First-principles data

- Ga₄Al₂N₅P in Cm, neutral vacancy on the nitrogen sublattice (V_N) (site 4 of 5), 36-atom cell: r2SCAN average outward relaxation of the first-neighbor shell around the defect 0.036 Å, greatest distance moved by any host atom 0.341 Å
- ordered Hf₀.₅Zr₀.₅Cr₂ in F4̄3m, neutral vacancy on the hafnium sublattice (V_Hf), 24-atom cell: r2SCAN average outward relaxation of the first-neighbor shell around the defect -0.001 Å, greatest distance moved by any host atom 0.155 Å
- Ti2C in Fd-3m, neutral C vacancy, 24-atom cell: r2SCAN average outward relaxation of the first-neighbor shell around the defect 0.016 Å, greatest distance moved by any host atom 0.049 Å
- B₂PAs in Cm, neutral arsenic on the phosphorus site (As_P), under +1.2% of biaxial strain in the (10-10) plane ({211} on the underlying cubic axes), 36-atom cell: PBEsol average outward relaxation of the first-neighbor shell around the defect 0.075 Å, greatest distance moved by any host atom 0.080 Å
- SrCr2As2 in I4/mmm, neutral Cr vacancy, 25-atom cell: PBEsol (remark: not the ground state) average outward relaxation of the first-neighbor shell around the defect -0.070 Å, greatest distance moved by any host atom 0.096 Å
- HfGeSiN₄ in I2₁2₁2₁, neutral germanium on the silicon site (Ge_Si), 28-atom cell: r2SCAN average outward relaxation of the first-neighbor shell around the defect 0.102 Å, greatest distance moved by any host atom 0.110 Å
- CaZnO₂ (calcium zinc oxide) in Pnma, neutral vacancy on the oxygen sublattice (V_O) (6-fold site), 32-atom cell: r2SCAN (remark: doubtful: the result may have an error that comes from the set-up or the analysis) average outward relaxation of the first-neighbor shell around the defect -0.043 Å
- intermetallic HfPd₁₄Ag in P4/mmm, neutral vacancy on the palladium sublattice (V_Pd) (site 5 of 5), 32-atom cell: r2SCAN average outward relaxation of the first-neighbor shell around the defect -0.043 Å, greatest distance moved by any host atom 0.075 Å
- intermetallic MgCu₂In in P6₃/mmc, neutral magnesium on the indium site (Mg_In), 32-atom cell: r2SCAN average outward relaxation of the first-neighbor shell around the defect -0.020 Å, greatest distance moved by any host atom 0.025 Å
- intermetallic Ni₄CuAl₃ in P4/mmm, neutral vacancy on the copper sublattice (V_Cu), 32-atom cell: r2SCAN average outward relaxation of the first-neighbor shell around the defect -0.051 Å, greatest distance moved by any host atom 0.096 Å
- GaAl₇As₄Sb₄ in R3, neutral gallium on the arsenic site (Ga_As) (next to 3 Al and 1 Ga), 32-atom cell: r2SCAN average outward relaxation of the first-neighbor shell around the defect 0.005 Å, greatest distance moved by any host atom 0.316 Å
- CuAl₂Se₄ (copper aluminum selenide) in P4̄2m, neutral vacancy on the aluminum sublattice (V_Al), 28-atom cell: r2SCAN average outward relaxation of the first-neighbor shell around the defect -0.560 Å, greatest distance moved by any host atom 0.838 Å
- intermetallic Sc₅Ru₄Ga in P4/mmm, neutral vacancy on the ruthenium sublattice (V_Ru) (site 2 of 2), 40-atom cell: r2SCAN average outward relaxation of the first-neighbor shell around the defect 0.018 Å, greatest distance moved by any host atom 0.061 Å
- TiMo3C2N2 in P3m1, neutral Mo vacancy (site 3 of 3), 32-atom cell: PBEsol average outward relaxation of the first-neighbor shell around the defect 0.048 Å, greatest distance moved by any host atom 0.147 Å
- YScCu2O2Se2 in P4mm, neutral Se vacancy (site 1 of 2), 32-atom cell: r2SCAN average outward relaxation of the first-neighbor shell around the defect -0.305 Å, greatest distance moved by any host atom 0.313 Å
- CsK₂Br₃ (cesium potassium bromide) in Immm, neutral cesium on the potassium site (Cs_K), 30-atom cell: HSE06 average outward relaxation of the first-neighbor shell around the defect 0.166 Å, greatest distance moved by any host atom 0.185 Å
- ordered WS₁.₅Se₀.₅ in Pc, neutral sulfur on the tungsten site (S_W) (next to 4 S and 2 Se), 48-atom cell: r²SCAN+D3(BJ) average outward relaxation of the first-neighbor shell around the defect 0.058 Å, greatest distance moved by any host atom 0.124 Å
- Cd₂Hg₂SSe₃ in Pm, neutral vacancy on the selenium sublattice (V_Se) (site 3 of 3), 32-atom cell: r2SCAN average outward relaxation of the first-neighbor shell around the defect -0.191 Å, greatest distance moved by any host atom 1.692 Å
- intermetallic MgSc₂Pd₃ in P4/mmm, neutral vacancy on the scandium sublattice (V_Sc), 24-atom cell: r2SCAN average outward relaxation of the first-neighbor shell around the defect -0.001 Å, greatest distance moved by any host atom 0.188 Å
- ordered Mg₀.₇₅Zn₀.₂₅Cu₂ in Cm, neutral vacancy on the copper sublattice (V_Cu) (site 2 of 6), 36-atom cell: r2SCAN average outward relaxation of the first-neighbor shell around the defect -0.031 Å, greatest distance moved by any host atom 0.052 Å
- LaTi2FeO6 in R3, neutral Ti-on-La antisite, 40-atom cell: r2SCAN average outward relaxation of the first-neighbor shell around the defect -0.470 Å, greatest distance moved by any host atom 0.471 Å
- La₂CdZnAs₂O₂ in P4̄m2, neutral vacancy on the lanthanum sublattice (V_La), 32-atom cell: r2SCAN average outward relaxation of the first-neighbor shell around the defect 0.256 Å, greatest distance moved by any host atom 0.258 Å
- In₇GaP₇Sb in Cm, neutral vacancy on the phosphorus sublattice (V_P) (site 4 of 7), 32-atom cell: r2SCAN average outward relaxation of the first-neighbor shell around the defect -0.267 Å, greatest distance moved by any host atom 1.270 Å
- Sc6ReO12 in R-3, neutral Sc vacancy, 38-atom cell: HSE06 average outward relaxation of the first-neighbor shell around the defect 0.163 Å, greatest distance moved by any host atom 0.287 Å
- CdSn₃O₄ (cadmium tin oxide) in P2₁/m, neutral vacancy on the oxygen sublattice (V_O) (site 4 of 4), 32-atom cell: r²SCAN+rVV10 average outward relaxation of the first-neighbor shell around the defect 0.009 Å, greatest distance moved by any host atom 0.133 Å
- GdRu₃B₂ (gadolinium ruthenium boride) in P6/mmm, neutral vacancy on the gadolinium sublattice (V_Gd), 36-atom cell: PBEsol average outward relaxation of the first-neighbor shell around the defect -0.015 Å, greatest distance moved by any host atom 0.399 Å
- BaTa₂O₆ (barium tantalum oxide) in P4/mmm, neutral vacancy on the oxygen sublattice (V_O) (4-fold site), 36-atom cell: r2SCAN average outward relaxation of the first-neighbor shell around the defect 0.070 Å, greatest distance moved by any host atom 0.114 Å
- KCuS (potassium copper sulfide) in P6₃/mmc, neutral vacancy on the copper sublattice (V_Cu), 24-atom cell: r2SCAN average outward relaxation of the first-neighbor shell around the defect 0.059 Å, greatest distance moved by any host atom 0.127 Å
- intermetallic Sc₃Pt₂Zn₉ in C2/m, neutral vacancy on the platinum sublattice (V_Pt), 28-atom cell: r2SCAN average outward relaxation of the first-neighbor shell around the defect -0.016 Å, greatest distance moved by any host atom 0.308 Å
- U2AsN2 in P-3m1, neutral U vacancy, 30-atom cell: PBEsol average outward relaxation of the first-neighbor shell around the defect 0.281 Å, greatest distance moved by any host atom 0.309 Å
- Ba₂Zr₆O₁₃ (barium zirconium oxide) in C2/m, neutral vacancy on the barium sublattice (V_Ba), 42-atom cell: r2SCAN average outward relaxation of the first-neighbor shell around the defect 0.196 Å, greatest distance moved by any host atom 0.341 Å
- KPbIrH₆ (potassium lead iridium hydride) in P3m1, neutral vacancy on the lead sublattice (V_Pb), 72-atom cell: r2SCAN average outward relaxation of the first-neighbor shell around the defect -0.141 Å, greatest distance moved by any host atom 0.701 Å